At the r²SCAN+rVV10 level, a neutral sulfur vacancy defect (next to 1 Re and 2 Ta) in a sheet of TaMoReS6 (27-atom supercell) shows an electron affinity of 4.78 eV.

At the HSE level, As substituting for Se (next to 5 Ba and 1 Ca) in Ba3CaSe4 (space group Cmmm) (1 in 16) (remark: doubtful: two programs disagree under PBEsol) shows a largest spin moment on one atom of 0.626 μB.

According to GGA-PBEsol, the (11-20) surface of ScHfN2 (space group R-3m) (6.3 Å film) has a work function of 2.93 eV.

At the r²SCAN level, Zr2WSi2 (space group P4/mbm) (remark: doubtful: the k-mesh, or the interpolation on it, may be too coarse) shows a shear modulus (Hill average) of 116.2 GPa, a Young's modulus (Hill average) of 287.0 GPa, an elastic constant C11 of 326.7 GPa and an elastic constant C12 of 134.8 GPa.

At the r²SCAN+SOC level, Sb substituting for Si in WTi2C2Si (space group P63/mmc) (1 in 8) shows a density of states within about 0.4 eV of the Fermi level of 0.447 states/eV per atom.

At the r²SCAN level, a (100)-oriented surface of tetragonal LiAgMoO4 (space group I-4) (10.1 Å thick film) shows an electron affinity of 3.91 eV.

According to HSE, a neutral tin vacancy defect in tetragonal Zn2SnSe4 (space group I-42m) (35-atom supercell) has a mean outward shift of the defect site's first shell of neighbours of -0.680 Å and a largest shift of a host atom of 0.964 Å.

According to DFT-LDA, a neutral carbon vacancy defect (site 1 of 4) in monoclinic NbTi5C6 (space group P2/m) (relative to the pure elements, supercell of 24 atoms) (remark: doubtful: it includes the strain energy of another functional's geometry) has a defect formation energy of 1.16 eV.

According to HSE, a (110)-oriented surface of monoclinic BaTiS4 (space group C2/c) (12.7 Å thick film) has a theoretical smallest direct gap of 2.349 eV.

According to WC, Na substituting for Mg in K2MgC2O6 (space group R-3m) (1 in 4) (remark: doubtful: the moment doesn't fit the electron count, so bands are partly filled on this k-mesh) has a net spin moment of the cell of 0.613 μB and a largest spin moment on one atom of 0.029 μB.

At the r²SCAN level, RbHI2 (space group I4/mcm) shows an energy of formation of -1.00 eV per atom.

At the GGA-PBEsol level, a neutral Ca-on-Pd antisite (site 2 of 3) in Ca2Pd4CuAs3 (space group P-4m2) (30-atom cell, from the pure elements) shows a defect formation energy of -0.35 eV.

According to r²SCAN, Sr4CrMoO8 (space group Cmmm) has a density of states within about 0.4 eV of the Fermi level of 0.191 states/eV per atom, a spin polarisation near the Fermi level of 50.01 % and a largest spin moment on one atom of 2.365 μB.

At the r²SCAN+SOC level, Hf4AlP (space group I422) shows a density of states within about 0.2 eV of the Fermi level of 0.356 states/eV per atom.

At the r²SCAN+D3(BJ)-ATM level, a neutral potassium vacancy defect in tetragonal CsK2RhO2 (space group I4/mmm) (30-atom supercell) shows a theoretical widest gap near the Fermi level of 1.489 eV and a theoretical gap between filled and empty levels of 0.000 eV.

According to DFT-LDA, the (11-20) surface of CdCN2 (space group R-3m) (5.3 Å film) has an electron affinity of 3.26 eV.

According to HSE, a (010)-oriented surface of monoclinic Ca2Bi3 (space group C2/m) (9.0 Å thick film) has a theoretical band gap of 0.00 eV.

At the HSEsol level, carbon on the nitrogen site in a sheet of ZrNCl (site fraction 1/8) (remark: doubtful) shows a net spin moment of the cell of 0.500 μB and a largest spin moment on one atom of 0.242 μB.

According to GGA-PBEsol, a (100)-oriented surface of tetragonal V4FeGe3 (space group I4/mcm) (9.4 Å thick film) has a surface energy of 2.78 J/m².

At the HSE12s level, a (010) thin film of La5FeAg2 (thickness ≈ 12 Å, indices referred to the ordered cell) shows a theoretical band gap of 0.00 eV.

According to PET-OMat-S (machine-learned potential), a (010)-oriented surface of orthorhombic BaCo2Ga5 (space group Immm) (13.7 Å thick film) has a surface energy of 0.80 J/m².

According to r²SCAN, lithium on the hafnium site in hexagonal HfB2 (site fraction 1/8) has a substitution energy of 3.13 eV.

At the r²SCAN level, a neutral selenium vacancy defect (4-fold site) in monoclinic NaAlSe2 (space group C2/m) (relative to the pure elements, supercell of 32 atoms) shows a defect formation energy of 3.43 eV.

At the PET-MAD-S 1.6 (machine-learned potential) level, Au substituting for Nb (6-fold site) in Nb3B2 (space group P4/mbm) (1 in 18) shows a substitution energy of 3.86 eV.

According to r²SCAN+D4, a neutral Cd vacancy in CdHg2S3 (space group I-4m2) (30-atom cell, from the pure elements) has a defect formation energy of 4.00 eV.

At the GGA-PBEsol level, a (100)-oriented surface of orthorhombic Zr3CP (space group Cmcm) (3.4 Å thick film) shows a density of states within about 0.2 eV of the Fermi level of 1.095 states/eV per atom.

At the r²SCAN+SOC level, a neutral C interstitial in Ba2SrIn (space group P4mm) (32-atom cell, from the pure elements) (remark: doubtful: it includes the strain energy of another functional's geometry) shows a defect formation energy of 0.77 eV.

At the r²SCAN+rVV10 level, a (11-20)-oriented surface of trigonal Y2CN2O2 (space group P-3m1) (3.7 Å thick film) shows a surface energy of 1.09 J/m².

At the BLYP level, a (110)-oriented surface of tetragonal Hf5In3 (space group P4/mmm) (6.5 Å thick film) shows a density of states within about 0.2 eV of the Fermi level of 1.257 states/eV per atom.

According to r²SCAN+D3(BJ), a neutral selenium antisite on the tellurium site (next to 1 Hf and 2 Zr) in monoclinic ordered Hf0.5Zr0.5Se1.5Te0.5 (space group Pm) (24-atom supercell) has a theoretical gap between filled and empty levels of 0.089 eV.

At the r²SCAN level, orthorhombic ordered Sr0.5Ca1.5Si (space group Pmc21) shows a hole mass (harmonic mean over directions) of 0.538 m_e.

According to DFT-LDA, CsLiCl2 (space group P4/nmm) (remark: doubtful: it includes the strain energy of another functional's geometry) has an energy of formation of -2.09 eV per atom.